Computed values

r²SCAN gives cubic KSrP [F-43m] a softest optical mode frequency at q = 0 (negative if unstable) of 132.9 cm^-1, an average lattice thermal conductivity at room temperature of 4.467 W/(m K) and an average lattice thermal conductivity of the isotopically pure crystal at room temperature of 4.490 W/(m K).

r²SCAN gives tetragonal Ca4Zn [I4/m] a softest optical mode frequency at q = 0 (negative if unstable) of 82.45 cm^-1.

r²SCAN gives KBiO2 [C2/c] (+3% biaxial strain in the (010) plane, other dimensions held) a softest optical mode frequency at q = 0 (negative if unstable) of 65.68 cm^-1, a mean high-frequency relative permittivity of 3.823 and a directionally averaged long-wavelength refractive index of 1.955.

GGA-PBEsol gives trigonal FrK2F3 [P-3m1] (-1.2% strain applied along the [0001] axis) a softest optical mode frequency at q = 0 (negative if unstable) of 51.49 cm^-1, a mean high-frequency relative permittivity of 2.308, a directionally averaged long-wavelength refractive index of 1.519 and a signed birefringence (n_ε − n_ω) of -0.037.

PET-OMat-S (machine-learned potential) predicts that trigonal RbNaZn2Bi2 [P-3m1] has a softest optical mode frequency at q = 0 (negative if unstable) of 30.23 cm^-1.

SevenNet-0 (machine-learned potential) gives CsAuCaTe2 [Cmme] a softest optical mode frequency at q = 0 (negative if unstable) of 10.01 cm^-1.

HSE predicts that Zr6CuIn [Pm-3] has a softest optical mode frequency at q = 0 (negative if unstable) of 91.08 cm^-1.

SevenNet-l3i5 (machine-learned potential) gives tetragonal ZrZnGa2 [P4/mmm] a softest optical mode frequency at q = 0 (negative if unstable) of 97.63 cm^-1.

r²SCAN gives hexagonal indium(I) oxide (In2O) [P63mc] (constrained to the Sc2O lattice) a softest optical mode frequency at q = 0 (negative if unstable) of 46.56 cm^-1.

GGA-PBEsol gives tetragonal sodium metagallate (NaGaO2) [I-42d] ((100) plane strained biaxially by -3%, remaining dimensions unchanged) a softest optical mode frequency at q = 0 (negative if unstable) of 161.2 cm^-1, a mean high-frequency relative permittivity of 3.202 and a directionally averaged long-wavelength refractive index of 1.789.

PET-OMat-S (machine-learned potential) gives monoclinic NiAgCu2 [P2/m] a softest optical mode frequency at q = 0 (negative if unstable) of 73.42 cm^-1.

MACE-MPA-0+D3(BJ) (machine-learned potential) predicts that monoclinic Ba2CuAgCd2S5 [Cm] (biaxially strained by +1.5% in the (001) plane) has a softest optical mode frequency at q = 0 (negative if unstable) of 41.23 cm^-1.

r²SCAN gives monoclinic lead metatantalate (PbTa2O6) [C2/m] a softest optical mode frequency at q = 0 (negative if unstable) of 43.49 cm^-1, a mean high-frequency relative permittivity of 4.446 and a directionally averaged long-wavelength refractive index of 2.109.

r²SCAN gives monoclinic NaY2AgSe4 [P2/m] (-2% strain applied along the [010] axis) a softest optical mode frequency at q = 0 (negative if unstable) of 21.02 cm^-1.

LDA predicts that cubic NbRh3 [Pm-3m] has a softest optical mode frequency at q = 0 (negative if unstable) of 162.8 cm^-1.

SevenNet-l3i5 (machine-learned potential) predicts that orthorhombic Rb2ZnI3Cl [Immm] has a softest optical mode frequency at q = 0 (negative if unstable) of -107.7 cm^-1.

r²SCAN gives trigonal Ti3C2N [P-3m1] (+2.4% strain applied along the [1-100] axis) a softest optical mode frequency at q = 0 (negative if unstable) of 171.5 cm^-1.

r²SCAN gives orthorhombic Cs4Cd2SnSi [Amm2] (constrained to the Cs4Zn2SnSi lattice) a softest optical mode frequency at q = 0 (negative if unstable) of 34.23 cm^-1.

PET-OMat-S (machine-learned potential) gives Li2MgZnAs2 [P-4m2] a softest optical mode frequency at q = 0 (negative if unstable) of 101.9 cm^-1.

r²SCAN gives Sr2AlAsO6 [Fm-3m] (+2% uniaxial strain along [111]) a softest optical mode frequency at q = 0 (negative if unstable) of 115.7 cm^-1, a mean high-frequency relative permittivity of 3.819, a directionally averaged long-wavelength refractive index of 1.954 and a signed birefringence (n_ε − n_ω) of 0.007.

GGA-PBEsol predicts that tetragonal SrGaN [P4/nmm] has a softest optical mode frequency at q = 0 (negative if unstable) of 64.77 cm^-1.

r²SCAN predicts that orthorhombic La2Ag4ZnIn3 [Amm2] (applied [100]–[010] shear of +4.5%) has a softest optical mode frequency at q = 0 (negative if unstable) of 20.85 cm^-1.

GGA-PBEsol gives monoclinic ordered Mg0.4Zn0.6O [Cm] (constrained to the Cd2Zn3O5 lattice) a softest optical mode frequency at q = 0 (negative if unstable) of 109.4 cm^-1.

r²SCAN predicts that rhombohedral In3GaAl3As7 [R3m] has a softest optical mode frequency at q = 0 (negative if unstable) of 30.38 cm^-1, an average lattice thermal conductivity at room temperature of 17.07 W/(m K), a lattice thermal conductivity perpendicular to the c axis at room temperature of 20.68 W/(m K), a κ_L along the c axis at room temperature of 9.841 W/(m K) and an average lattice thermal conductivity of the isotopically pure crystal at room temperature of 17.13 W/(m K).

PET-MAD-S 1.6 (machine-learned potential) gives tetragonal ordered Hf1.5Ti0.5Rh [P4/mmm] a softest optical mode frequency at q = 0 (negative if unstable) of 63.96 cm^-1.

GGA-PBEsol predicts that orthorhombic La2SSe2 [Immm] has a softest optical mode frequency at q = 0 (negative if unstable) of 74.51 cm^-1, a mean high-frequency relative permittivity of 6.387 and a directionally averaged long-wavelength refractive index of 2.527.

HSE gives K2MgGeTe4 [I-42m] a softest optical mode frequency at q = 0 (negative if unstable) of 55.31 cm^-1.

r²SCAN gives tetragonal Sr5Sb2OTe [P4/mmm] a softest optical mode frequency at q = 0 (negative if unstable) of 40.96 cm^-1.

GGA-PBEsol gives rhombohedral Ge4SSeTe2 [R3m] (under 1.5 GPa) a softest optical mode frequency at q = 0 (negative if unstable) of 41.27 cm^-1.

HSE03+SOC gives rhombohedral NaSrCaInBr6 [R3] a softest optical mode frequency at q = 0 (negative if unstable) of 40.93 cm^-1.

HSE predicts that FeB [P-6m2] (+0.75% biaxial strain in the (11-20) plane) has a softest optical mode frequency at q = 0 (negative if unstable) of 550.6 cm^-1.

GGA-PBEsol predicts that trigonal In2GaP3 [P3m1] (biaxially strained by -2.25% in the (0001) plane) has a softest optical mode frequency at q = 0 (negative if unstable) of 47.14 cm^-1, an average lattice thermal conductivity at room temperature of 31.68 W/(m K), a lattice thermal conductivity perpendicular to the c axis at room temperature of 32.40 W/(m K), a κ_L along the c axis at room temperature of 30.24 W/(m K) and an average lattice thermal conductivity of the isotopically pure crystal at room temperature of 32.36 W/(m K).